Calculated properties

| Compound | System | Functional | Remark | Ir 4f7/2 binding energy (referenced to the Fermi level, calibrated to one measured line) [eV] | XPS chemical shift of Ir 4f7/2 from the substrate component [eV] |
|---|---|---|---|---|---|
| (2×2)-O_fcc/Ir(111) at θ_O = 0.25 | surface Ir atom (bonded to 9 Ir, and to Br of the adsorbate; 1.2 Å below the adsorbate-free surface's top heavy atom; one of 5 alike) beside reacted TiBr4 (split into Br3Ti (on Ir and O) and Br (on Ir)), coverage 0.98 × 10¹⁴ cm⁻² | PBEsol ΔSCF on r2SCAN+rVV10 geometries | its lab check passed, but had no case like this; other products may be lower | 60.50 | -0.31 |